Formula & Space group & Case & Method & Remark & Result \\
\hline
HfO2 & Pca21 & interstitial O, charge -1, spin 1/2, about C1 symmetry, nucleus: O with 3 Hf at 2.01 to 2.22 Å, 3.93 Å from the atom with the most spin & r2SCAN on HSE06 geometries & this charge is never the stable one; the electron may be partly the host's own; in a test radical the isotropic part was over 25% off the all-electron value & isotropic ¹⁷O hyperfine constant A_iso -3.44 MHz; ¹⁷O axial hyperfine parameter b with A∥ = a + 2b -4.01 MHz \\
sapphire (aluminum oxide) & - & tungsten interstitial, charge +1, spin 1/2, about Ci symmetry, nucleus: O with 4 Al at 1.87 to 2.14 Å and 1 W at 2.15 Å, 2.15 Å from the atom with the most spin, mean of 2 alike & HSE & - & isotropic ¹⁷O hyperfine constant A_iso 0.34 MHz; ¹⁷O axial hyperfine parameter b with A∥ = a + 2b -2.96 MHz; ¹⁷O quadrupole coupling constant 1.76 MHz; η 0.79; net unpaired spin inside the atomic Voronoi polyhedron 0.023 electrons; site-projected net spin of p character (PAW sphere) 0.007 electrons \\
α-quartz silica & #154 & substitutional phosphorus impurity at the silicon site complexed with a substitutional phosphorus impurity at the silicon site, charge +1, spin 1/2, about C1 symmetry, nucleus: O with 1 P at 1.55 Å and 1 Si at 1.67 Å, 4.24 Å from the atom with the most spin & HSE & this charge is never the stable one & isotropic ¹⁷O hyperfine constant A_iso -5.83 MHz; ¹⁷O axial hyperfine parameter b with A∥ = a + 2b -3.03 MHz; ¹⁷O quadrupole coupling constant -6.94 MHz; η 0.29; net unpaired spin inside the atomic Voronoi polyhedron 0.016 electrons; site-projected net spin of s character (PAW sphere) 0.001 electrons \\
IGZO (InGaZnO4) & #10 & gallium vacancy complexed with a substitutional aluminum impurity at the gallium site, Ga and Zn ordered in rows, charge -2, spin 1/2, about Cs symmetry, nucleus: O with 1 Al at 1.83 Å and 2 Zn at 2.08 Å, with the most spin & HSE & - & isotropic ¹⁷O hyperfine constant A_iso -58.0 MHz; ¹⁷O axial hyperfine parameter b with A∥ = a + 2b -119 MHz; ¹⁷O quadrupole coupling constant -11.8 MHz; η 0.07; net unpaired spin inside the atomic Voronoi polyhedron 0.784 electrons; site-projected net spin of s character (PAW sphere) 0.013 electrons \\
bixbyite indium(III) oxide & - & substitutional nitrogen impurity at the oxygen site, charge 0, spin 1/2, about C1 symmetry, nucleus: O with 4 In at 2.11 to 2.27 Å, 2.88 Å from the atom with the most spin & HSE & - & isotropic ¹⁷O hyperfine constant A_iso -9.81 MHz; ¹⁷O axial hyperfine parameter b with A∥ = a + 2b -7.82 MHz; net unpaired spin inside the atomic Voronoi polyhedron 0.041 electrons; site-projected net spin of s character (PAW sphere) 0.002 electrons; site-projected net spin of p character (PAW sphere) 0.038 electrons \\
β-Ga2O3 & C2/m & interstitial N, charge +2, spin 1/2, about C1 symmetry, nucleus: O with 1 N at 1.30 Å and 2 Ga at 1.99 to 2.17 Å, 1.3 Å from the atom with the most spin & DD-PBE0 on HSE06 geometries & - & isotropic ¹⁷O hyperfine constant A_iso -14.1 MHz; ¹⁷O axial hyperfine parameter b with A∥ = a + 2b -27.8 MHz; ¹⁷O quadrupole coupling constant -12.0 MHz; net unpaired spin inside the atomic Voronoi polyhedron 0.143 electrons \\
zinc oxide (ZnO) & - & substitutional nitrogen impurity at the oxygen site, charge 0, spin 1/2, about Cs symmetry, nucleus: O with 4 Zn at 1.96 to 1.98 Å, 3.27 Å from the atom with the most spin, mean of 2 alike & PBEsol on HSE06 geometries & its structure isn't quite that of the measured centre & isotropic ¹⁷O hyperfine constant A_iso 1.52 MHz; ¹⁷O axial hyperfine parameter b with A∥ = a + 2b -1.13 MHz; ¹⁷O quadrupole coupling constant -0.31 MHz; net unpaired spin inside the atomic Voronoi polyhedron 0.004 electrons \\
anatase titanium dioxide & #141 & substitutional tin impurity at the titanium site, charge +1, spin 1/2, about C2v symmetry, nucleus: O with 2 Ti at 2.13 Å and 1 Sn at 2.19 Å, with the most spin & DD-PBE0 on HSE06 geometries & - & isotropic ¹⁷O hyperfine constant A_iso -41.5 MHz; ¹⁷O axial hyperfine parameter b with A∥ = a + 2b -122 MHz; ¹⁷O quadrupole coupling constant -12.5 MHz; net unpaired spin inside the atomic Voronoi polyhedron 0.827 electrons \\